Calculated properties

According to rev-vdW-DF2, acac adsorbed on Al-terminated θ-CuAl2(001) (acac: acetylacetonate) (remark: the surface itself rearranges) has a minimum adsorbate–surface C–Al distance of 2.04 Å, a minimum adsorbate–surface O–Al distance of 1.87 Å, a maximum C–C bond distance in the adsorbate of 1.52 Å and a max. C-O bond length (adsorbate) of 1.49 Å.
According to rev-vdW-DF2, star-C4 adsorbed on Al-terminated γ-TiAl(110) (star-C4: three bare carbon atoms around a fourth) has a minimum adsorbate–surface C–Al distance of 1.94 Å, a minimum adsorbate–surface C–Ti distance of 2.05 Å and an intra-adsorbate C–C bond length of 1.47 Å.
At the rev-vdW-DF2 level, CHCHCHC(ads) on Al3Ti(110) with Al termination shows a minimum adsorbate–surface C–Al distance of 2.04 Å, a minimum adsorbate–surface C–Ti distance of 2.05 Å, a maximum C–C bond distance in the adsorbate of 1.44 Å and a C–H bond length in the adsorbate of 1.10 Å.
According to rev-vdW-DF2, CCC(ads) on RuAl(100) with Al termination has a minimum adsorbate–surface C–Al distance of 1.96 Å and a maximum C–C bond distance in the adsorbate of 1.36 Å.
According to rev-vdW-DF2, CH3CHCHC adsorbed on Al/Sc-terminated Al3Sc(111) has a minimum adsorbate–surface C–Al distance of 1.97 Å, a minimum adsorbate–surface C–Sc distance of 2.25 Å, a maximum C–C bond distance in the adsorbate of 1.50 Å and a C–H bond length in the adsorbate of 1.10 Å.